First-principles data

Calculations on ScMoGaGe3 in C2, no. 5 with r²SCAN yield an average volume per atom of 16.3 Å^3/atom.